DFT results

[dielectric-dependent range-separated hybrid r2SCAN] single-layer h-BN (no substrate) with Bi_B next to V_N (remark: such values missed their lab check): charge-state transition level (0/+) referenced to the VBM = 2.90 eV, charge-state transition energy E(+1/0) on the absolute vacuum scale = -4.95 eV, charge-state transition level (-/0) referenced to the VBM = 5.07 eV, charge-state transition energy E(0/-1) on the absolute vacuum scale = -2.78 eV
[HSE06 hybrid DFT] anatase titania, bismuth replacing titanium, charge 0, spin 1/2, about D2d symmetry, nucleus: Bi with 6 O at 2.11 to 2.18 Å, part of the defect and with the most spin (remark: this charge is never the stable one; the isotropic part lacks core polarization): bismuth-209 hyperfine principal value, smallest by magnitude = 29324 MHz, intermediate-magnitude principal value of the ²⁰⁹Bi hyperfine tensor = 29353 MHz, ²⁰⁹Bi hyperfine coupling, principal component largest in absolute value = 29353 MHz
[PBEsol on r2SCAN geometries] VN in P-6m2, Ge on V's site, rich limits set by the pure elements or spontaneous vacancies, ignoring other compounds (remark: not checked against measurements): dissolution energy of Ge from bulk Ge (V-rich) = 5.43 eV, dissolution energy of Ge from bulk Ge (N-rich) = 2.67 eV
[r2SCAN ΔSCF] amorphous In-Zn-O with In:Zn = 2:1, In atom (neighbours O at 2.02, 2.08, 2.16 and 2.18 Å; H at 1.85 Å; nearest metal In at 3.17 Å; 1.85 Å from the defect) at an O vacancy with one H 3.1 Å away (charge -1; as H on metal; the missing O was bonded to 3 In; the metals nearest to the vacant site are In at 1.5 Å, In at 2.1 Å, In at 2.4 Å, Zn at 2.4 Å and In at 3.6 Å) (remark: not checked against measurements; a learned potential made the glass; it may ionize in a larger cell; metals trap two of the electrons, and in HSE06 such forms are almost never as stable as charge +1; includes a lasting rearrangement of the glass; without the cell's charged background, about 0.2 eV higher per unit of positive charge): In 3d binding energy relative to the average for indium in the defect-free film = -0.16 eV